Calculated properties

At the HISS+SOC level, rhombohedral Ge1 S4 Sc2 (space group #166) shows a calculated E_gap of 0.0 eV.